With DFT (r2SCAN), we obtain for a hexagonal Cu₂BaSi(101̄0) slab [P6₃/mmc] (slab thickness = 3.6 Å) a mean distance to the closest neighbouring atom of 2.547 angstrom, a slab thickness d between the centres of the outermost atoms of 2.245 angstrom and a min. internuclear distance of 2.333 angstrom.
Calculations on Ti2Pd2AlSb [I-42d] with DFT-PBEsol (remark: without LO-TO splitting) yield a highest phonon wavenumber at q = 0 (without LO–TO splitting) of 318 cm^-1.
With DFT-PBEsol, we obtain for Mn2Fe5Co [I4/mmm] an electronic DOS in a window of about ±0.4 eV centered on the Fermi energy of 1.202 states/eV per atom, a spin polarization ratio near the Fermi energy of 34.54 % and a largest on-site spin moment of 2.130 μB.
With DFT-PBEsol, we obtain for Te replacing Ta (Te_{Ta}) in tetragonal VTa₂O₆ [P4₂/mnm] (doped with 25% tellurium) (remark: not the ground state) a M_tot per cell of 5 μB and a largest on-site spin moment of 1.760 μB.
With hybrid DFT (HSE06), we obtain for Ag substituting for Ta in M'-YTaO4 [P2/c] (1 in 4) a ΔE_sub of 14.7 eV.
Calculations on tetragonal ordered Sr₂Ag₃Al₀.₅Ga₀.₅Sn₄ [I4̄2m] with DFT (r2SCAN) yield a mean atomic volume of 25 Å³ per atom.
With r2SCAN+SOC, we obtain for tetragonal Ga₃V [I4/mmm] an electronic DOS in a window of about ±0.2 eV centered on the Fermi energy of 0.193 states/eV per atom.
With hybrid DFT (HSE06), we obtain for a neutral Nb monovacancy (V_{Nb}) in rhombohedral ordered Ta₁.₅Nb₁.₅Pt [R32] (pure-element reservoirs, 32-atom supercell) (remark: doubtful: it includes the strain energy of another functional's geometry) an energy of formation of 2.6 eV.
Calculations on a monoclinic Cu₂Pd₆Ge(001) slab [C2/m] (slab thickness = 15.4 Å) with hybrid DFT (HSE06) yield a calculated E_gap of 0.0 eV.
With PET-OMat-S (machine-learned potential), we obtain for a neutral Ba monovacancy (V_{Ba}) (site 1 of 2) in hexagonal Ba₃As₂P [P6̄2m] (pure-element reservoirs, 36-atom supercell) an energy of formation of 3.2 eV.
Calculations on a tetragonal Hf₅Te₄(101) slab [I4/m] (slab thickness = 14.1 Å) with r2SCAN+D3(BJ) yield a work function Φ of 3.7 eV.
With r2SCAN+rVV10, we obtain for monoclinic Ta₂Hf₃Se₁₀ [C2/m] an electronic DOS in a window of about ±0.4 eV centered on the Fermi energy of 0.283 states/eV per atom.
Calculations on a neutral La monovacancy (V_{La}) (next to 2 Al, 6 Ga and 4 La) in triclinic AlGa₃La₃ [P1̄] (simulation box of 28 atoms) with DFT-PBEsol yield an electronic DOS in a window of about ±0.4 eV centered on the Fermi energy of 0.648 states/eV per atom.
Calculations on Zr replacing Ca (Zr_{Ca}) in tetragonal Rh₂CaGe₂ [I4/mmm] (1/5 substitution) with DFT (r2SCAN) yield an electronic DOS in a window of about ±0.4 eV centered on the Fermi energy of 0.397 states/eV per atom.
Calculations on the (110) surface of WTiO4 [Pmc21] (7.2 Å film) with HSE12s+SOC (remark: doubtful: this k-mesh is coarse for a metal) yield an electron affinity χ of 3.9 eV.
With DFT (r2SCAN), we obtain for a neutral P monovacancy (V_{P}) in rhombohedral Y₈GeP₃S₄ [R3̄m] (simulation box of 32 atoms) an average displacement of first-nearest-neighbor atoms away from the defect site of 0.042 angstrom and a largest host-atom relaxation distance of 0.048 angstrom.
Calculations on the (100) surface of Sc2Al3Ge2 [C2/m] (14.4 Å film) with DFT (r2SCAN) yield a work function Φ of 4.0 eV.
Calculations on a neutral Se monovacancy (V_{Se}) (site 2 of 4) in monoclinic LaKGeSe₄ [P2₁] (pure-element reservoirs, 28-atom supercell) with r2SCAN+SOC (remark: doubtful: it includes the strain energy of another functional's geometry) yield an energy of formation of 1.6 eV.
Calculations on a tetragonal In₂Pt(101) slab [I4/mcm] (slab thickness = 10.6 Å) with DFT-PBEsol (remark: doubtful) yield an electronic DOS in a window of about ±0.2 eV centered on the Fermi energy of 0.456 states/eV per atom.
With hybrid DFT (HSE06), we obtain for monoclinic FeYF₆ [C2/m] a largest on-site spin moment of 4.255 μB.
Calculations on tetragonal GaNi₆Fe [P4/mmm] with DFT-PBEsol yield an electronic DOS in a window of about ±0.4 eV centered on the Fermi energy of 0.835 states/eV per atom, a spin polarization ratio near the Fermi energy of -30.05 % and a largest on-site spin moment of 2.794 μB.
Calculations on a tetragonal AlZn₃Zr₄(110) slab [P4/mmm] (slab thickness = 6.5 Å) with r2SCAN+SOC yield a work function Φ of 3.9 eV.
Calculations on WTi2VC4 [R3m] with DFT-PBEsol yield a lowest ω_opt(Γ) (< 0 if imaginary) of 106.2 cm^-1.
With DFT (r2SCAN), we obtain for a neutral native Al interstitial (Alᵢ) in rhombohedral Al₄CoIr₂ [R3̄m] (simulation box of 28 atoms) an electronic DOS in a window of about ±0.4 eV centered on the Fermi energy of 0.418 states/eV per atom.